{"formula": "WMoC2", "sg": "Pmm2", "xc": "DFT (PBEsol)", "lattice constant a [Å]": 2.817, "lattice parameter b [Å]": 2.895, "length of lattice vector c [Å]": 5.014}
{"formula": "NbP", "sg": "I41md", "case": "Ti on the Nb site (TiNb), site fraction 1/18", "xc": "DFT (r2SCAN)", "lattice constant a [Å]": 3.334, "length of lattice vector c [Å]": 11.45, "average distance from the impurity site to the 6 nearest atoms [Å]": 2.525, "relative variation of the volume per atom [%]": -0.147}